Task: estimate the r2SCAN on HSE06 geometries result for the Mg_{Hf}-Si_{Hf} complex in HfO₂ (Pca2₁, #29) (charge -1, spin 1/2, about C1 symmetry, nucleus: Hf with 7 O at 2.03 to 2.44 Å, 2.44 Å from the atom with the most spin) (remark: this charge is never the stable one; the electron may be partly the host's own; the isotropic part lacks core polarization).
Answer: A_iso(¹⁷⁷Hf) -5.27 MHz and dipolar ¹⁷⁷Hf hyperfine coupling constant T (A∥ = a_iso + 2T) -0.14 MHz